First-principles data

- isolated Cd⁰–Os⁰ atom pair, lowest electronic state found, classical scattering by the repulsive part of the potential, by centre-of-mass energy: scalar-relativistic LDA (remark: not checked against measurements) momentum-transfer cross section at 100 eV 5.36 Å², momentum-transfer cross section at 300 eV 3.50 Å², momentum-transfer cross section at 1000 eV 2.05 Å², momentum-transfer cross section at 3000 eV 1.16 Å²
- isolated Ba⁰–Os⁰ atom pair, lowest electronic state found, classical scattering by the repulsive part of the potential, by centre-of-mass energy: scalar-relativistic LDA (remark: not checked against measurements) momentum-transfer cross section at 100 eV 5.45 Å², momentum-transfer cross section at 300 eV 3.73 Å², momentum-transfer cross section at 1000 eV 2.21 Å², momentum-transfer cross section at 3000 eV 1.25 Å²
- isolated Si⁰–Ni⁰ atom pair, lowest electronic state found, classical scattering by the repulsive part of the potential, by centre-of-mass energy: scalar-relativistic PBE0 (remark: not checked against measurements) momentum-transfer cross section at 100 eV 2.80 Å², momentum-transfer cross section at 300 eV 1.73 Å², momentum-transfer cross section at 1000 eV 0.861 Å², momentum-transfer cross section at 3000 eV 0.399 Å²
- an isolated pair of neutral Zn and Pd atoms, lowest electronic state found, classical scattering by the repulsive part of the potential, by centre-of-mass energy: scalar-relativistic MP2 (remark: not checked against measurements) momentum-transfer cross section at 100 eV 4.24 Å², momentum-transfer cross section at 300 eV 2.68 Å², momentum-transfer cross section at 1000 eV 1.45 Å²